formula & space group & system & theory & result \\
\hline
HfPtSi & Pnma & As substituting for Si, 1 in 8 & LDA & computed gap between the highest occupied and lowest unoccupied levels 0.000 eV \\
Al$_2$Te$_2$ClBr & Cm & neutral Br$_{i}$ defect, supercell of 36 atoms & HSE06+D3(BJ) & computed max. energy gap near E$_F$ 2.380 eV; computed gap between the highest occupied and lowest unoccupied levels 0.000 eV \\